Simulation summary

rammelsbergite (NiAs2), (010) surface, slab thickness = 8.6 Å by DFT-PBEsol → average nearest-neighbour interatomic distance 2.301 Å, distance between the top and bottom atomic planes of the slab 7.246 Å, closest atom–atom distance 2.265 Å
InAs, (110) thin film, thickness ≈ 9 Å, Sb substituted for the outermost As by DFT-PBEsol → average nearest-neighbour interatomic distance 2.651 Å, separation of the outermost nuclei along the surface normal 7.558 Å, substituent–host nearest-neighbor distance in the film 2.764 Å
Cu3Au-type Pt3Mn, (111) surface, slab thickness = 20.1 Å by DFT-PBEsol → average nearest-neighbour interatomic distance 2.719 Å, distance between the top and bottom atomic planes of the slab 17.93 Å, closest atom–atom distance 2.683 Å
Fe6NbGe6 (P6/mmm), (10-11) surface, slab thickness = 7.7 Å by DFT-PBE → average nearest-neighbour interatomic distance 2.472 Å, distance between the top and bottom atomic planes of the slab 6.464 Å, closest atom–atom distance 2.365 Å
NiCoGe2Si2 (R-3m), (11-20) surface, slab thickness = 7.7 Å by DFT-PBEsol → average nearest-neighbour interatomic distance 2.334 Å, distance between the top and bottom atomic planes of the slab 6.038 Å, closest atom–atom distance 2.267 Å
Nb2CN (Imm2), (100) surface, slab thickness = 7.5 Å by DFT-PBE → average nearest-neighbour interatomic distance 2.140 Å, distance between the top and bottom atomic planes of the slab 5.798 Å, closest atom–atom distance 2.019 Å
ordered ZrSi0.5Ge0.5 (Pmn2_1), (100) surface, slab thickness = 3.8 Å by DFT-PBEsol → average nearest-neighbour interatomic distance 2.603 Å, distance between the top and bottom atomic planes of the slab 2.318 Å, closest atom–atom distance 2.479 Å
rock-salt ZnO, (110) surface, slab thickness = 7.7 Å by DFT-PBE → average nearest-neighbour interatomic distance 2.087 Å, distance between the top and bottom atomic planes of the slab 6.003 Å, closest atom–atom distance 2.063 Å